Computed values

Q: What does a mean-field microkinetic model on r²SCAN+rVV10//rev-vdW-DF2 (worse than guessing on published processes) give for thermal ALD of Rh on Rh(111) from RhF6, then (CH3)2NNH2 (doses: 10 Pa for 2 s then 100 Pa for 10 s, with 5 s purges) (remark: this model missed its lab check; saturation is unsure, as dense layers rebuild the surface; the slab's lower magnetic state isn't used; no growth of Rh, with solid RhF3 favoured; that may be false, as this functional puts deposition too far uphill)?
A: The net Rh loading per cycle at T = 100 °C is 0.00 atoms/nm², the net Rh loading per cycle at T = 200 °C is 0.00 atoms/nm², the net Rh loading per cycle at T = 300 °C is 0.00 atoms/nm² and the net Rh loading per cycle at T = 400 °C is 0.00 atoms/nm².

Task: estimate the a mean-field microkinetic model on RPBE//rev-vdW-DF2 (worse than guessing on published processes) result for thermal ALD of RhSi on silicon-terminated RhSi(011) (MnP structure type, b < a < c) with [RhCl(PF3)2]2 as the precursor followed by SiH3Cl as the co-reactant (doses: 10 Pa for 2 s then 100 Pa for 10 s, with 5 s purges) (remark: this model missed its lab check; growth from the precursor alone may be false; some by-products' volatility is assumed; saturation is unsure, as dense layers rebuild the surface; self-limited growth).
Answer: net Rh loading per cycle at T = 300 °C 0.76 atoms/nm² and net Si loading per cycle at T = 300 °C 0.95 atoms/nm²